Computed values

When an O atom (bonded to 1 In and 3 Zn; 3.31 Å from the defect) at an O vacancy (charge 0; the missing O was bonded to 2 In, 1 Ga and 1 Zn; nearest metals In at 1.4 Å, Ga at 1.6 Å, In at 2.5 Å, Zn at 2.6 Å and Ga at 3.7 Å) in amorphous phase of In-Ga-Zn-O with 1:3:2 cation stoichiometry is calculated with r2SCAN (remark: such values missed their lab check; a learned potential made the glass), the quadrupole coupling C_Q of ¹⁷O is -2.97 MHz and the field-gradient asymmetry η is 0.33.
We ran r2SCAN ΔSCF on r2SCAN+rVV10 geometries on an In atom (in CH3In; bonded to C, and to 3 Co of the surface) of reacted InMe3 (split into CH3In (on Co) and 2 × CH3 (on Co)) on pristine cobalt (0001) substrate (adsorption density 1.19 nm⁻²) (remark: not checked against measurements; other products may be lower) and found that its core-level In 3d5/2 binding-energy shift (relative to In bonded to 3 C in gaseous InMe3, after adding the adsorbate-free surface's work function) is -1.50 eV, its initial-state part of the In 3d5/2 shift (relative to In bonded to 3 C in gaseous InMe3, after adding the adsorbate-free surface's work function) is 1.72 eV and its final-state (screening) part of the In 3d5/2 shift (relative to In bonded to 3 C in gaseous InMe3, after adding the adsorbate-free surface's work function) is -3.22 eV.
When cleavage of the MoH–O bond in gas-phase Mo(O)H is calculated with CCSD(T)//ωB97X-D3(BJ) (remark: not checked against measurements; some of this molecule's thresholds have a large triples correction), the bond dissociation energy at 0 K is 5.98 eV.
When the reaction MoF6 → MoF5* + F* at a full inhibitor layer of acetic acid (bound by AcOH + OH* → C2H3O2* + H2O; 5.4 per nm²), less one molecule per cell, on OH-terminated amorphous Al2O3 (7.2 OH nm⁻²) (slab cell with a surface area of 1.11 nm²) is calculated with optB88-vdW//r2SCAN+rVV10 (remark: not checked against measurements; one patch of a glass that a learned potential made; the reference layer relaxed to a lower form; the slab has a lower form), the transition-state energy (relative to the separated reactants) is 0.98 eV, the activation barrier (from the adsorbed state) is 1.63 eV and the shift of the transition-state energy by the inhibitor (inhibited less uninhibited surface, each at its best site) is 2.61 eV.
When aqueous Ge–N bond cleavage by H2O2 (O–O bond intact) in the Ge(OH)3-NHGe(OH)3 cluster model of an oxidized germanium nitride surface (3 additional explicit H₂O, etchant at 1 mol L⁻¹, alternative pathway (associative) rather than the lowest found) is calculated with PBE0-D3(BJ)/SMD//B3LYP-D4 (remark: this method missed its lab check), the Gibbs energy barrier at 25 °C (largest rise from the reactants or any minimum reached first) is 50.3 kJ/mol.
When a N–S defect pair (N_C–S_C) in cubic diamond (carbon) (charge +1, C3v symmetry, atom: the defect's S, with 3 C as neighbours) is calculated with r2SCAN, the single-atom (Einstein) wavenumber (stiffest axis, with all other atoms held) is 646 cm-1, the single-atom (Einstein) wavenumber (middle axis, with all other atoms held) is 637 cm-1 and the single-atom (Einstein) wavenumber (softest axis, with all other atoms held) is 549 cm-1.
We ran PW6B95-D3(BJ)//ωB97X-D3(BJ) on the reactant complex of the gas-phase reaction Zr(N(CH3)2)4 + cyclo[OSiH2OSiH2] → Zr(OSiH2OSiH2N(CH3)2)(N(CH3)2)3 (singlet; second reactant: a molecular model of a siloxane ring of two Si; surface modeled: silica) (remark: not checked against measurements) and found that its enthalpy at 298 K relative to the separated reactants is -83.2 kJ/mol.
When an O atom (of a hydroxyl; neighbours Ga at 1.97 Å (which has 4 O), In at 2.24 Å (5 O), Zn at 2.31 Å (5 O); H at 0.966 Å; 0.97 Å from the defect) at interstitial H (charge +1; as a hydroxyl; nearest metals Ga at 2.4 Å, In at 2.6 Å, Zn at 2.8 Å, Ga at 3.2 Å and Zn at 3.3 Å) in InGaZnO4 in a low-density amorphous state at 4.75 g/cm³ (1 eV smearing, energy calibration from the experimental ZnO peak position) is calculated with r2SCAN with half a core hole (remark: such values missed their lab check; a learned potential made the glass), the onset of the O K-edge absorption (where the cross-section reaches 0.25 Mb) is 533.82 eV, the centroid of the O K-edge absorption (over 528 to 548 eV) is 540.06 eV, the peak energy of the O K-edge absorption (1st of 4 peaks) is 535.6 eV, the peak energy of the O K-edge absorption (2nd of 4 peaks) is 538.3 eV, the peak energy of the O K-edge absorption (3rd of 4 peaks) is 541.2 eV and the peak energy of the O K-edge absorption (4th of 4 peaks) is 546.4 eV.
When the reaction C=C + HF → C(F)-CH of one molecule with one C=C bond in a-C:H (36 at.% H, C96H54) (at one 1.35 Å bond picked as typical, with the attacked C bonded to 3 C, and the double bond's other C to 1 H and 2 C at angles of 120° and 124° to the bond) is calculated with PBE0-D3(BJ) on r2SCAN+rVV10 geometries (remark: the glass is a bond-switching model), the calculated gap of the cell at Γ (before the molecule comes) is 3.67 eV, the calculated gap of the cell at Γ (with the molecule beside it, before it reacts) is 3.67 eV, the calculated gap of the cell at Γ (at the transition state) is 2.68 eV and the calculated gap of the cell at Γ (in the product) is 3.77 eV.
We ran HSE06 ΔSCF on r2SCAN geometries on an Al–H defect pair (Al_Ge–H_i) in germanium (Ge) (at the measured lattice, charge 0, atom: Al with 1 H at 1.69 Å and 3 Ge at 2.41 to 2.43 Å, part of the defect) (remark: such values missed their lab check, which had only other elements; one k-point can split like atoms by about 0.3 eV) and found that its core-level Al 2p binding-energy shift (relative to Al on Ge's site at charge -1) is 0.80 eV.
We ran r2SCAN+rVV10 on a shorted capacitor of tetragonal (P4mm) PbTiO3 (001) between V(001) electrodes (17 cation planes thick, ending in TiO2, bcc V strained to fit the film, abrupt single-domain model, planes counted from the interface that the polarization points away from) (remark: not checked against measurements; the electrode is strained by up to 7.9%) and found that its density of states at the Fermi level in cation plane 7 is 0.18 per eV per cation, its density of states at the Fermi level in cation plane 8 is 0.0025 per eV per cation, its density of states at the Fermi level in cation plane 9 is 0.24 per eV per cation, its density of states at the Fermi level in cation plane 10 is 0.0037 per eV per cation, its density of states at the Fermi level in cation plane 11 is 0.36 per eV per cation and its density of states at the Fermi level in cation plane 12 is 0.0053 per eV per cation.
When the reaction RuCl2(CO)3* + Si* → RuCl(CO)3* + SiCl* on Ru/Si-terminated CsCl-type RuSi(110) is calculated with harmonic transition-state theory on optB88-vdW//rev-vdW-DF2 (remark: the same calculation in rev-vdW-DF2 missed its lab check on barriers), the log10 of the forward rate constant in s⁻¹ (200 °C, per site at unit coverages) is 8.9, the log10 of the forward rate constant in s⁻¹ (300 °C, per site at unit coverages) is 9.5, the log10 of the forward rate constant in s⁻¹ (400 °C, per site at unit coverages) is 10.0 and the log10 of the backward rate constant in s⁻¹ (300 °C, per site at unit coverages) is 2.2.